Computed values

formula  case  theory  remark  decadic logarithm of the forward rate constant in 1/s, corrected for zero-point energy, at 125 °C  decadic logarithm of the forward rate constant in 1/s, corrected for zero-point energy, at 400 °C  log10(k$_{rev}$/s⁻¹) with zero-point energy correction at 125 °C  log10(k$_{rev}$/s⁻¹) with zero-point energy correction at 400 °C
a Ge dangling bond (backed by three O) near the interface of nitrided GeO2 on Ge(001)  5.1 Å into the amorphous GeO2 from interface 1, total charge 0, reaction: Ge• + H2O → Ge-OH + H  r2SCAN + transition-state theory with a kT/h prefactor  one path at one site in one model; the released atom ends up bonded, not free; not checked against measurements  -4.9  2.6  -5.2  2.4
Si dangling bond back-bonded to three Si atoms near the HfSiO$_{4}$/Si(001) interface  0.5 Å into the Si from interface 2, the lower (001) face of Si against HfSiO4, total charge 0, reaction: Si-H + H2O → Si-OH + H2  r2SCAN + transition-state theory with a kT/h prefactor  one path at one site in one model; not checked against measurements  -1.2  4.8  -8.9  0.2